Computed values

We ran r²SCAN on HSE06 geometries on a vacant Al site (VAl) in wurtzite AlN (#186) (charge -1, spin 1, about Cs symmetry, nucleus: N with 3 Al at 1.79 to 1.82 Å, 3.37 Å from the atom with the most spin, mean of 2 alike) (remark: the sign means little, as η is near 1) and found that its quadrupole coupling eQVzz/h of ¹⁴N is -0.52 MHz.